## TaMo2 in P-3m1
r2SCAN results
orientation-averaged ρλ product: 8.002 10⁻¹⁶ Ω m²
product of resistivity and electron mean free path in the ab plane: 8.361 10⁻¹⁶ Ω m²
c-axis resistivity–mean free path product: 7.371 10⁻¹⁶ Ω m²
Poisson's ratio (Voigt–Reuss–Hill average): 0.323
longitudinal sound speed in the polycrystalline material: 5.510 km/s
polycrystalline shear wave velocity: 2.817 km/s

## intermetallic RhAgCu₂ in P4/mmm
PBEsol results
orientation-averaged ρλ product: 8.240 10⁻¹⁶ Ω m²
product of resistivity and electron mean free path in the ab plane: 8.276 10⁻¹⁶ Ω m²
c-axis resistivity–mean free path product: 8.169 10⁻¹⁶ Ω m²
Poisson's ratio (Voigt–Reuss–Hill average): 0.389
longitudinal sound speed in the polycrystalline material: 4.722 km/s
polycrystalline shear wave velocity: 2.010 km/s

## intermetallic NiCuAl in P3m1
r2SCAN results
orientation-averaged ρλ product: 8.599 10⁻¹⁶ Ω m²
product of resistivity and electron mean free path in the ab plane: 8.877 10⁻¹⁶ Ω m²
c-axis resistivity–mean free path product: 8.092 10⁻¹⁶ Ω m²
Poisson's ratio (Voigt–Reuss–Hill average): 0.326
longitudinal sound speed in the polycrystalline material: 5.832 km/s
polycrystalline shear wave velocity: 2.962 km/s

## titanium tantalum boride (TiTaB₂) in P4/mmm, on the lattice of TiTaC2
PBEsol results
orientation-averaged ρλ product: 8.480 10⁻¹⁶ Ω m²
product of resistivity and electron mean free path in the ab plane: 8.580 10⁻¹⁶ Ω m²
c-axis resistivity–mean free path product: 8.287 10⁻¹⁶ Ω m²
Poisson's ratio (Voigt–Reuss–Hill average): 0.281
longitudinal sound speed in the polycrystalline material: 7.496 km/s
polycrystalline shear wave velocity: 4.140 km/s